HfPdSb (space group Pnma), (010) surface, 6.5 Å film
functional: MS-PBEl
DOS within ~0.2 eV of E_F: 0.457 states/eV per atom